First-principles data

When a polar o-phase (Pca21) Hf0.5Zr0.5O2 (010) film with 6 layers of metal ions and vacuum on both sides (c-axis polarization, plane-by-plane Hf/Zr alternation, top and bottom each with 1 × (2 F in place of one O) per 27 Å² cell) is calculated with r2SCAN+rVV10 (remark: not checked against measurements), the mean Bader charge of the cations in cation layer 1, counted inward from the surface and averaged over the two faces is 2.67 e, the mean Bader charge of the cations in cation layer 2, counted inward from the surface and averaged over the two faces is 2.66 e and the mean Bader charge of the cations in cation layer 3, counted inward from the surface and averaged over the two faces is 2.67 e.
We ran r2SCAN+rVV10 on a polar o-phase (Pca21) ZrO2 (101) film with 8 layers of metal ions and vacuum on both sides (polar axis [001], adsorbed species: OH⁻ (positive face) and H⁺ (negative face), 1 each per 37 Å²) (remark: not checked against measurements) and found that its average Bader charge per cation in cation layer 1 from the P+ surface is 2.62 e, its average Bader charge per cation in cation layer 2 from the P+ surface is 2.66 e, its average Bader charge per cation in cation layer 3 from the P+ surface is 2.68 e, its average Bader charge per cation in cation layer 4 from the P+ surface is 2.68 e, its average Bader charge per cation in cation layer 5 from the P+ surface is 2.68 e and its average Bader charge per cation in cation layer 6 from the P+ surface is 2.68 e.
We ran r2SCAN+rVV10 on a free-standing (101) film of 2 cation layers cut from tetragonal (P42/nmc) HfO2 (indexed on a 3.6 × 3.6 × 5.2 Å cell, with 4 H2O taken up on each face per 45 Å² cell) (remark: not checked against measurements; it may have no barrier to the lower form; only metastable) and found that its mean Bader charge of the cations in cation layer 1, counted inward from the surface and averaged over the two faces is 2.67 e.